Calculated properties

amorphous Si₃N₄, surface groups: 4.3 NH₂/nm² + 4.3 NH/nm², reaction N-H* + SiMe2(NMe2)2 → N-SiMe2(NMe2)* + HNMe2 (SiMe2(NMe2)2 = bis(dimethylamino)dimethylsilane), 10 Pa gas pressure, 1.16 nm² cell by transition-state theory on rev-vdW-DF2//r2SCAN+rVV10 (remark: this method missed its lab check on sticking probabilities; its edge-sharing tetrahedra may be unusually reactive; one patch of a glass that a learned potential made; the slab has a lower form) -> log10 of the net rate per site in s⁻¹, ignoring competing reactions (150 °C) -12.4, log10 of the net rate per site in s⁻¹, ignoring competing reactions (250 °C) -10.6, log10 of the net rate per site in s⁻¹, ignoring competing reactions (350 °C) -9.3, log10 of the net rate per site in s⁻¹, ignoring competing reactions (450 °C) -8.4
bare W(110) surface, reaction [I]* + HfCl4 → Cl* + [I]HfCl3 at a full inhibitor layer of iodoethane (bound by EtI → C2H4* + I* + ½ H2; 2.7 per nm²), 10 Pa gas pressure, 1.48 nm² cell by transition-state theory on r2SCAN+rVV10 (remark: not checked against measurements; no saddle was found; the products lie above the transition state; with estimated vibrations) -> log10 of the net rate per site in s⁻¹, ignoring competing reactions (150 °C) -6.0, log10 of the net rate per site in s⁻¹, ignoring competing reactions (250 °C) -4.0, log10 of the net rate per site in s⁻¹, ignoring competing reactions (350 °C) -2.6
amorphous SiO2 with 4.1 OH per nm², reaction Mo(CO)6 → Mo(CO)5* + CO at a full inhibitor layer of butyl(dimethylamino)dimethylsilane (bound by SiMe2(nBu)(NMe2) + H* → SiC6H15* + C2H7N; 2.1 per nm²), less one molecule per cell,, 1.45 nm² cell, gas at 10 Pa by transition-state theory on r2SCAN+rVV10 (remark: not checked against measurements; one patch of a glass that a learned potential made; the slab has a lower form; with estimated vibrations) -> log10 of the net rate per site in s⁻¹, ignoring competing reactions (150 °C) -10.3, log10 of the net rate per site in s⁻¹, ignoring competing reactions (250 °C) -8.4, log10 of the net rate per site in s⁻¹, ignoring competing reactions (350 °C) -7.0
amorphous HfO₂ with 6.7×10¹⁴ OH/cm², reaction O-H* + HfCp(NMe2)3 → O-Hf(C5H5)(NMe2)2* + HNMe2 (HfCp(NMe2)3 = (cyclopentadienyl)tris(dimethylamido)hafnium) at a full inhibitor layer of 3-hexyne (bound by hexyne + H* → C6H11*; 2.5 per nm²), less one molecule per cell,, 10 Pa gas pressure, 1.19 nm² cell by transition-state theory on optB88-vdW//r2SCAN+rVV10 (remark: not checked against measurements; a spectator ligand has slipped on or left its metal; includes a rearrangement of the surface; one patch of a glass that a learned potential made; with estimated vibrations) -> log10 of the net rate per site in s⁻¹, ignoring competing reactions (150 °C) 2.8, log10 of the net rate per site in s⁻¹, ignoring competing reactions (250 °C) 2.0, log10 of the net rate per site in s⁻¹, ignoring competing reactions (350 °C) 1.0